DFT results

AuYbSb (P63mc), holes by r²SCAN + SOC (remark: The undoped crystal's own electrons and holes change the coefficient by 10 μV/K or more up to 10²¹ per cm³ at 300 K, up to 10²¹ at 600 K and up to 10²¹ at 900 K, and the second set's often at heavier doping and lower temperature too. Those values, of which some even have their sign reversed, hang on the overlap, and on giving electrons and holes the same relaxation time. r2SCAN can close a real gap) => Seebeck coefficient at 900 K (doping 1e+18 per cm³) -107 μV/K, Seebeck coefficient at 900 K (doping 1e+19 per cm³) -107 μV/K, Seebeck coefficient at 900 K (doping 1e+20 per cm³) -108 μV/K, Seebeck coefficient at 900 K (doping 1e+21 per cm³) -115 μV/K
Sc4GeTe4 (C2/m), electrons by HSE06 + SOC => Seebeck coefficient at 900 K (doping 1e+18 per cm³) -34 μV/K, Seebeck coefficient at 900 K (doping 1e+19 per cm³) -36 μV/K, Seebeck coefficient at 900 K (doping 1e+20 per cm³) -48 μV/K, Seebeck coefficient at 900 K (doping 1e+21 per cm³) -60 μV/K